Simulation summary

We ran rVV10 on TaBiSn<sub>2</sub>O<sub>6</sub> (space group Pmm2) and found that its conduction-band effective mass is 0.59 mₑ.

When Al<sub>4</sub>GaInAs<sub>6</sub> (space group C222) (-1.2% biaxial strain in the (001) plane) is calculated with r²SCAN (remark: doubtful), the conduction-band effective mass is 0.34 mₑ.

We ran GGA-PBEsol on CuInW2O8 (space group C2/c) (-1.2% biaxial strain in the (100) plane) (remark: doubtful) and found that its conduction-band effective mass is 1.08 mₑ.

We ran GGA-PBEsol on SnSi<sub>2</sub>O<sub>6</sub> (space group C222) and found that its conduction-band effective mass is 0.62 mₑ.

We ran GGA-PBEsol on Ge<sub>3</sub>Si<sub>3</sub>N<sub>8</sub> (space group Pm) (+0.75% biaxial strain in the (001) plane) and found that its conduction-band effective mass is 0.37 mₑ.

When 2H-AlAgO<sub>2</sub> (+1.5% biaxial strain in the (0001) plane, other dimensions held) is calculated with r²SCAN, the conduction-band effective mass is 0.52 mₑ.

We ran PBEsol+D3 on Ga<sub>2</sub>InLuO<sub>6</sub> (space group R3) (-0.8% biaxial strain in the (0001) plane) and found that its conduction-band effective mass is 0.26 mₑ.

We ran LDA on SbPO5 (space group C2/c) (+1.2% shear strain between [010] and [100]) and found that its conduction-band effective mass is 0.66 mₑ.

When Sr<sub>2</sub>Br<sub>3</sub>I (space group P-6m2) (+2.25% biaxial strain in the (10-10) plane) is calculated with LDA, the conduction-band effective mass is 0.40 mₑ.

When Al<sub>3</sub>In<sub>2</sub>Sc<sub>3</sub>N<sub>8</sub> (space group Cm) (Cm order with 67% unlike pairs) is calculated with GGA-PBEsol (remark: doubtful), the conduction-band effective mass is 1.20 mₑ.

When K<sub>2</sub>GeAs<sub>2</sub> (space group Ibam) is calculated with WC, the conduction-band effective mass is 1.05 mₑ.

When Cd<sub>4</sub>SeTe<sub>3</sub> (space group P3m1) (-2% biaxial strain in the (0001) plane) is calculated with PW91 (remark: doubtful: the gap is so narrow that the bands may be inverted), the conduction-band effective mass is 0.05 mₑ.